Calculated properties

Task: estimate the rev-vdW-DF2 result for N2H4 on Mo(110) with 1.7 preadsorbed (CH3)3CN per nm² (1.75 nm² cell).
Answer: minimum bond length from adsorbed-species nitrogen to surface molybdenum 2.28 angstrom, internal N-H bond length of the adsorbate 1.03 angstrom and intra-adsorbate N–N bond length 1.47 angstrom